Computed values

[LDA] IrRhZnSi (No. 216), (110) surface, 10.4 Å thin film: electronic density of states near the Fermi level (within about 0.2 eV) = 0.387 states/eV per atom
[r²SCAN+SOC] Ag2HgSiSe3Te (No. 8), (010) surface, 12.5 Å thin film (remark: doubtful: it includes the strain energy of another functional's geometry): E_surf = 0.27 J/m²
[r²SCAN] ScAgGa (No. 189), (10-10) surface, 6.4 Å thin film: E_surf = 1.49 J/m²
[HSE06] MoMnFeGa (No. 216): electronic density of states near the Fermi level (within about 0.2 eV) = 0.053 states/eV per atom
[r²SCAN+SOC] HfZr3CN3 (No. 99), (110) surface, 6.9 Å thin film: calculated bandgap energy = 0.00 eV
[OFR2] CoNi4Si10 (I4/m), (100) surface, 8.5 Å film: electronic density of states near the Fermi level (within about 0.2 eV) = 0.336 states/eV per atom
[r²SCAN] NaScIn2Cl6 (No. 146), neutral interstitial In, calculated in a cell of 30 atoms: largest atomic shift in the host crystal = 0.910 Å
[HSE06] Mg7In (No. 12), neutral In-on-Mg antisite (next to 2 In and 10 Mg), 32-site supercell, μ_Mg at the Mg-rich limit (remark: doubtful: it includes the strain energy of another functional's geometry): defect formation energy = 0.10 eV
[MACE-MPA-0+D3(BJ) (machine-learned potential)] α-Ga2O3 (R-3c), Bi substituting for Ga, 1 in 16: substitution energy E_sub = 3.20 eV
[PET-OMat-S (machine-learned potential)] SrCaCu2P2 (No. 164), neutral Ca-on-Cu antisite, relative to the pure elements, supercell of 24 atoms: defect formation energy = 1.46 eV
[HSE06] CaMnF5 (C2/c), Cd substituting for Ca, 1 in 4 (remark: not the ground state; doubtful): calculated widest DOS gap near the Fermi level E_F = 2.850 eV
[MACE-MPA-0 (machine-learned potential)] Ti3Fe2Pd (No. 123): lowest Γ-point phonon frequency excluding acoustic modes (imaginary reported as negative) = 76.48 cm⁻¹
[PBEsol] Fr2CuF6 (No. 225), Ag dopant on a Cu site, 1 out of 4: substitution energy E_sub = 1.14 eV
[r²SCAN] TiMnFe2Ir2Al2 (No. 115), neutral Fe-on-Al antisite (site 2 of 2), calculated in a cell of 32 atoms (remark: doubtful): mean outward relaxation of the nearest neighbours around the defect = -0.031 Å, largest atomic shift in the host crystal = 0.063 Å
[PET-OMAD-S (machine-learned potential)] MgCdHg3S5 (R3m), (11-20) surface, 8.3 Å film: E_surf = 0.32 J/m²
[MACE-MPA-0 (machine-learned potential)] Hf2Zr5C7 (No. 166), neutral C vacancy defect (site 3 of 4), relative to the pure elements, supercell of 42 atoms: defect formation energy = 1.07 eV